{"formula": "wurtzite AlN", "case": "Tiᵢ center, charge +2, 2 unpaired electrons, no free-carrier scattering, 1e20 defects/cm³", "xc": "HSE06 (partly with r2SCAN force constants) + T-matrix and Boltzmann transport", "remark": "the same calculation in r2SCAN missed its lab check on dopants that give free carriers; the defect's scattering is probably a little low; leaves out scattering by the defect's spin or reorientation", "lattice thermal conductivity at 300 K (perpendicular to c) [W/(m K)]": 158, "lattice thermal conductivity at 300 K (along c) [W/(m K)]": 132}
{"formula": "InGaZnO4", "sg": "P2/m", "case": "Hf on In's site next to interstitial F, with its cations ordered, on the In site with 6 O neighbours at a mean 2.19 Å, net spin 0 μB at charge +2 and 1 μB at charge +1", "xc": "r2SCAN meta-GGA", "remark": "the same atoms are lower as another defect; a lower electronic state was found; one charge would lose its carrier to a band; one vibration describes it poorly; from an extrapolated curve; such values missed their lab check", "Huang Rhys factor (charge +1, from the geometry of charge +2)": 110}
{"formula": "silicon dangling bond with two Si neighbors and one O neighbor, near the interface between Si(001) and HfSiO₄", "case": "0.6 Å into the Si from interface 2, the lower (001) face of Si against HfSiO4, total charge 0, reaction: Si-H + H2O → Si-OH + H2", "xc": "RPBE + transition-state theory with a kT/h prefactor", "remark": "one path at one site in one model; not checked against measurements", "log10 of the zero-point-corrected forward rate per second (at 125 °C)": -3.7, "log10 of the zero-point-corrected forward rate per second (at 400 °C)": 3.3, "log10 of the zero-point-corrected reverse rate per second (at 125 °C)": -5.1, "log10 of the zero-point-corrected reverse rate per second (at 400 °C)": 2.5}
{"formula": "an extra Ru atom in amorphous AlN", "case": "mean over cells' lowest sites", "xc": "PBEsol on r2SCAN geometries", "remark": "not checked against measurements; a learned potential made the glass; charge or spin leaves the guest in some cells; inside a band", "transition level above valence band (+3/+2) [eV]": -0.03}
{"formula": "gaseous Cu(dmap)(OOH)", "case": "dmap: 1-dimethylamino-2-propoxide", "xc": "ωB97X-D3(BJ)", "dipole moment [D]": 4.20}
{"formula": "gaseous RhMe(CO)2", "case": "name: dicarbonyl(methyl)rhodium", "xc": "binary-encounter-Bethe (BEB) theory on G0W0 levels//ωB97X-D3(BJ)", "remark": "not checked against measurements", "peak total electron-impact ionization cross section [Å²]": 16.1, "electron energy at the peak of the ionization cross section [eV]": 81}
{"formula": "amorphous HfO₂ bearing 6.7 OH groups per square nanometer", "case": "surface Hf atom (bonded to 7 O, and to Si of the adsorbate; 3.3 Å below the adsorbate-free surface's top heavy atom) beside intact adsorbed SiH2, coverage 0.84 per nm²", "xc": "r2SCAN ΔSCF on r2SCAN+rVV10 geometries", "remark": "its lab check passed, but had no case like this; one small patch, and a learned potential made the glass; its calibration, in a metal, may not carry over; at best metastable, as a reacted form is lower; a bond of the surface opens; less sure for a transition metal in a compound", "core-level Hf 4f7/2 binding energy (from the vacuum level of the adsorbate-free surface, calibrated to one measured line) [eV]": 19.96}
{"formula": "Ir(111), with a quarter layer of O in fcc hollows (2×2)", "case": "Cl atom (in Cl3MoO; bonded to Mo; one of 2 alike) of reacted MoOCl4 (split into Cl3MoO (on Ir and O) and Cl (on Ir)), coverage 0.98 per nm²", "xc": "r2SCAN+rVV10", "remark": "other products may be lower", "bond length Cl-Mo [Å]": 2.27, "height above the adsorbate-free surface's top heavy atom [Å]": 2.5}
{"formula": "the gas-phase silylation Ta(N(CH3)2)5 + SiH2Cl2 → Ta(N(CH3)2)4(SiHCl2) + HN(CH3)2", "xc": "ωB97M-V//ωB97X-D3(BJ)", "remark": "not checked against measurements", "transition-state enthalpy at 298 K (relative to the separated reactants, singlet path, step 2 of 2) [kJ/mol]": 78.5}
{"formula": "β-ZrF₄(100) + 1 ZrF₄ unit", "case": "reaction Zr* + 4 F* + 2 SiH4(g) → ZrH2F2(g) + 2 SiH3F(g) at the added Zr atom (originally bonded to 6 F), 1.54 nm² cell", "xc": "rev-vdW-DF2//r2SCAN+rVV10", "remark": "r2SCAN+rVV10 missed its lab check on which materials etch", "overall reaction energy per atom removed [eV]": 3.69}
{"formula": "the gas-phase protolysis SnClF + HF → SnF2 + HCl", "xc": "PW6B95-D3(BJ)//ωB97X-D3(BJ)", "remark": "the same calculation in ωB97M-V missed its lab check on activation energies; the saddle lies below the separated products", "activation enthalpy at 298 K (from separated reactants, singlet path) [kJ/mol]": -6.7}
{"formula": "Sc- and Mo-codoped o-HfO₂ (Pca2₁), Sc at 12.5% and Mo at 6.25% of the cation sublattice", "case": "stress-free, one quasi-random Hf26Sc4Mo2O64 cell", "xc": "HSE06 hybrid DFT", "remark": "not checked against measurements", "Hill bulk modulus [GPa]": 171, "Hill shear modulus [GPa]": 99}
{"formula": "bare Co(0001) surface", "case": "reaction NH3 → NH2* + H* (dissociative adsorption), 0.84 nm² cell", "xc": "r2SCAN+rVV10", "zero-point correction to the activation barrier (from the adsorbed state) [eV]": -0.21, "zero-point correction to the transition-state energy (relative to the separated reactants) [eV]": -0.11, "zero-point correction to the adsorption energy before reaction [eV]": 0.10, "zero-point correction to the reaction energy (from the separated reactants to the product) [eV]": -0.06}
{"formula": "amorphous In-Ga mixed oxide with a molar In-to-Ga ratio of 2:1", "case": "O atom (bonded to 2 In and 1 Ga; 2.79 Å from the defect) at an O vacancy (charge 0; the missing O was bonded to 4 In; nearest metals In at 1.7 Å, In at 1.9 Å, In at 2.3 Å, In at 2.4 Å and Ga at 3.5 Å)", "xc": "r2SCAN meta-GGA", "remark": "not checked against measurements; a learned potential made the glass; it may ionize in a larger cell; with the core hole its sign may differ", "initial-state O 1s binding-energy shift (relative to its element's mean in the defect-free film) [eV]": -0.31, "initial-state O 1s binding-energy shift (relative to the same atom without the defect) [eV]": 0.05}
{"formula": "alpha-quartz SiO₂", "sg": "P3₂21", "case": "V_O-C_Si, net spin 0 μB at charge -2 and 1 μB at charge -3, in a metastable form at charge -2", "xc": "r2SCAN meta-GGA", "remark": "it has rearranged away from the named sites; an unsure charge correction", "mass-weighted displacement ΔQ between the charge states (-2/-3) [amu^½ Å]": 12.83, "largest displacement of an atom between the charge states (-2/-3) [Å]": 1.61}
{"formula": "gaseous GaMe2(hmds)", "case": "name: (bis(trimethylsilyl)amido)dimethylgallium", "xc": "ωB97M-V//ωB97X-D3(BJ)", "change in the cation's energy on relaxing from the neutral's geometry [eV]": -0.63}
{"formula": "bond cleavage in CH₃OH* to yield CH₂OH* and H* on Rh(111) with an acetylacetonate adlayer of 1.9 ligands nm⁻²", "case": "1.57 nm² cell, acac: acetylacetonate", "xc": "r2SCAN+rVV10//rev-vdW-DF2", "remark": "not checked against measurements; the slab's lower magnetic state isn't used", "reaction energy (each species adsorbed separately) [eV]": 0.13}
{"formula": "splitting of chemisorbed HCHO into adsorbed CH₂ and an oxygen adatom on Al-terminated Ni₂Al₃(10-11)", "xc": "harmonic transition-state theory on r2SCAN+rVV10//rev-vdW-DF2", "remark": "the same calculation in rev-vdW-DF2 missed its lab check on barriers", "log10 of the forward rate constant in s⁻¹ (200 °C)": 4.6, "log10 of the forward rate constant in s⁻¹ (300 °C)": 6.2, "log10 of the forward rate constant in s⁻¹ (400 °C)": 7.3, "log10 of the backward rate constant in s⁻¹ (300 °C, per site at unit coverages)": -10.2, "log10 of the reaction probability per collision from the gas (300 °C)": 0.0}
{"formula": "neutral aqueous hydrolysis of SiH(SiH₃)F-H (a molecular model of silicon) at the Si–H bond", "case": "3 further explicit waters, in pure water, associative path", "xc": "ωB97M-V/SMD//B3LYP-D4", "remark": "this method missed its lab check; in ωB97M-V/SMD it lies below a neighboring minimum, so is no barrier from that side", "Gibbs energy of the first transition state relative to the separated reactants (Si-O forms and 2 H transfers, 25 °C) [kJ/mol]": 65.4}
{"formula": "NH₂/NH-terminated β-Si₃N₄(0001) (6.0 NH₂ nm⁻², 6.0 NH nm⁻²)", "case": "band of the N-H stretch of NH bonded to two Si (one mode per cell) at the reacting site after the step N-H* + HfBr4 → N-HfBr3* + HBr, 1.5 nm² cell", "xc": "r2SCAN+rVV10", "remark": "such values missed their lab check in r2SCAN+rVV10; the product may have lower forms", "harmonic wavenumber [cm-1]": 3519, "anharmonic wavenumber (Morse estimate) [cm-1]": 3359, "harmonic wavenumber with D in place of H [cm-1]": 2571}
{"formula": "amorphous In-Zn mixed oxide with a molar In-to-Zn ratio of 1:2", "case": "Zn atom (bonded to 4 O at 1.92 to 2.04 Å) (the higher in coupling of 2 such), defect-free, quenched sample 7", "xc": "LAK on r2SCAN geometries", "remark": "such values missed their lab check; a learned potential made the glass", "quadrupole coupling C_Q of ⁶⁷Zn [MHz]": 15.6}
{"formula": "amorphous InGaZnO_x (In/Ga/Zn molar ratio 3/2/1)", "case": "Ga atom (neighbours O at 1.84, 1.85 and 1.89 Å; H at 1.53 Å; nearest metal In at 3.00 Å; 1.53 Å from the defect) at interstitial H (charge -1; as H on metal; nearest metals Ga at 1.5 Å, In at 2.3 Å, Ga at 3.4 Å, Ga at 3.7 Å and Zn at 3.8 Å)", "xc": "LAK on r2SCAN geometries", "remark": "such values missed their lab check; a learned potential made the glass; usually not the lowest form at this charge; includes a lasting rearrangement of the glass", "quadrupole coupling C_Q of ⁷¹Ga [MHz]": -29.7, "field-gradient asymmetry η": 0.13}
{"formula": "surface reaction Si₃H₈* → SiH₃SiH₂SiH₂* + H* over PtSi(011), Si-terminated, axes b < a < c, with a preadsorbed F density of 5.1 per nm²", "case": "1.58 nm² cell", "xc": "optB88-vdW//rev-vdW-DF2", "remark": "not checked against measurements; it may split as it lands", "reaction energy (each species adsorbed separately) [eV]": 0.13}
{"formula": "MgO", "sg": "Fm-3m", "case": "PKA on the Mg sublattice, bonded to 6 O, 184-atom cell at 0 K", "xc": "r2SCAN molecular dynamics", "remark": "this method missed its lab check in oxides", "mean threshold displacement energy (for any lasting damage, over 6 random directions) [eV]": 68.1, "mean threshold displacement energy (for a Frenkel pair, not necessarily of the struck atom, over 6 random directions) [eV]": 68.1}
{"formula": "amorphous In-Ga-Zn oxide (In:Ga:Zn = 1:4:1)", "case": "15 O atoms (those within 4 Å of the defect) at an O vacancy (charge 0; the missing O was bonded to 1 In and 2 Ga; nearest metals Ga at 1.3 Å, In at 1.9 Å, Ga at 2.0 Å, Zn at 3.3 Å and Ga at 3.4 Å)", "xc": "r2SCAN meta-GGA", "remark": "not checked against measurements; a learned potential made the glass", "mean initial-state O 1s binding-energy shift (relative to the same atoms without the defect) [eV]": 0.05}
{"formula": "anatase TiO₂", "sg": "I4₁/amd", "case": "substitutional vanadium on the titanium site, charge +2, spin 1/2, about C1 symmetry, nucleus: Ti with 6 O at 1.88 to 2.23 Å, 2.23 Å from the atom with the most spin", "xc": "PBEsol on HSE06 geometries", "remark": "hardly checked against measurements for such a metal; a lower, rearranged state exists", "isotropic ⁴⁷Ti hyperfine coupling a [MHz]": 1.70, "axial ⁴⁷Ti hyperfine coupling b (A∥ = a + 2b) [MHz]": 0.06}
{"formula": "gas-phase ligand exchange ScCp2Cl + Al(CH3)3 → Sc(CH3)CpCl + Al(CH3)2Cp", "xc": "collision-limit rate theory on PBE0-D3(BJ)//ωB97X-D3(BJ)", "remark": "not checked against measurements; no saddle was found, and the real rate may be far lower", "log10 of an upper bound on the rate constant in cm³ molecule⁻¹ s⁻¹ (100 °C, high-pressure limit)": -28.4, "log10 of an upper bound on the rate constant in cm³ molecule⁻¹ s⁻¹ (200 °C, high-pressure limit)": -24.2, "log10 of an upper bound on the rate constant in cm³ molecule⁻¹ s⁻¹ (300 °C, high-pressure limit)": -21.4, "log10 of an upper bound on the rate constant in cm³ molecule⁻¹ s⁻¹ (400 °C, high-pressure limit)": -19.4}
{"formula": "C-type Y₂O₃", "case": "Cᵢ center, in the lowest form on its migration path", "xc": "DD-r2SCAN", "remark": "a rival form or path lies close; not checked against measurements", "lowest principal value of the elastic dipole (positive if it expands the crystal) (charge -2, Fermi level at the valence band top) [eV]": 5.6, "middle principal value of the elastic dipole (positive if it expands the crystal) (charge -2, Fermi level at the valence band top) [eV]": 8.3, "highest principal value of the elastic dipole (positive if it expands the crystal) (charge -2, Fermi level at the valence band top) [eV]": 21.6}
{"formula": "shorted thin-film capacitor of wurtzite-structured Al₀.₆₇Sc₀.₃₃N(0001) with Ti-terminated TiN(111) as top and bottom electrodes", "case": "8 cation planes thick, ordered alloy with zigzag chains of the rarer cation, rock-salt TiN strained to fit the film, single domain, with 1/3 F added for each outermost cation at its top interface", "xc": "RPBE on r2SCAN+rVV10 geometries", "remark": "not checked against measurements; the electrode is strained by up to 5.6%; an interface reacted", "energy difference between the polarities (polarized up minus down) [J/m²]": -0.64}
{"formula": "pristine GaN(10-10)", "case": "ordered monolayer of the sulfonic acid C4H10O3S (R-SO3H → RSO3* + H*, R = butyl, H* on a surface anion), 4.06 molecules per nm², 2 per cell", "xc": "r2SCAN+rVV10 on rev-vdW-DF2 geometries", "remark": "this kind of calculation missed its lab check; such changes were mostly too negative", "change in work function on coating (the step in the vacuum level, with no band bending) [eV]": -0.51}
{"formula": "Pt", "sg": "Fm-3m", "case": "densely packed step exposing a triangular microfacet (step B) on the (111) facet, unreconstructed, one layer high, from the vicinal (553) surface with terraces 10.4 Å wide", "xc": "DFT (PBEsol)", "lowering of the step energy by relaxation (per period) [meV]": 292, "number of missing neighbours per period (within 3.32 Å, beyond the terraces')": 2, "step period [Å]": 2.77, "step height [Å]": 2.26}
{"formula": "gaseous Si(O)MeF", "case": "name: fluoro(methyl)oxosilicon", "xc": "binary-encounter-Bethe (BEB) theory on G0W0 levels//ωB97X-D3(BJ)", "remark": "not checked against measurements", "electron energy at the peak of the ionization cross section [eV]": 87}